{"compound": "B2HMn6", "space_group": "I4/mcm, No. 140", "method": "r2SCAN meta-GGA", "calculated density [g/cm3]": 6.31, "cohesive energy [eV atom⁻¹]": 3.91, "density of states at the Fermi energy [per eV per atom]": 0.623}
{"compound": "Al3VO6", "space_group": "R-3", "method": "r²SCAN+U", "calculated density [g/cm3]": 4.25, "energy relative to the most stable decomposition products [meV per atom]": 17}
{"compound": "NiFeOF3", "space_group": "P-1", "method": "r²SCAN+rVV10", "calculated density [g/cm3]": 4.83, "cohesive energy [eV atom⁻¹]": 4.71}
{"compound": "TlI-type TlCl", "space_group": "Cmcm", "method": "DFT (PBE)", "calculated density [g/cm3]": 5.91, "energy relative to the most stable decomposition products [meV per atom]": 18, "cohesive energy [eV atom⁻¹]": 2.75, "measured": "TlCl (Pm-3m): cohesive energy = 2.63 eV per atom (heats of formation); TlCl (cubic, Pm-3m): density = 7 g/cm³ (293 K)"}